{"compound": "Ge₅C₃", "space_group": "Pm, #6", "method": "DFT (PBEsol)", "DOS within ~0.2 eV of E_F [states/eV per atom]": 0.110}
{"compound": "GeZn₅O₆", "space_group": "P3m1, #156", "method": "DFT (PBE)", "theoretical E_gap [eV]": 0.37}
{"compound": "TiMoN₂", "space_group": "P6₃/mmc, #194", "system": "under biaxial strain of -1% in the (0001) plane", "method": "DFT-LDA", "theoretical E_gap [eV]": 0.00}
{"compound": "BaBi₃", "space_group": "Pm-3m, #221", "method": "DFT (PBEsol)", "volume [Å³/atom]": 32.4}